DD-PBE0 on HSE06 geometries gives Si on the N site next to H in an interstitial position in β-silicon nitride (charge +1, spin 1/2, on the N site with 3 Si at a mean 1.74 Å, about Cs symmetry, nucleus: N with 3 Si at 1.75 to 1.77 Å, 2.57 Å from the atom with the most spin, mean of 2 alike) (remark: this charge is never the stable one) an a_iso(¹⁴N) of 26.8 MHz, an axial part b of the ¹⁴N hyperfine interaction (A∥ = a_iso + 2b) of 6.42 MHz, an e²Qq/h (¹⁴N) of -1.87 MHz and a spin density integrated over the atom's Voronoi cell of 0.123 electrons.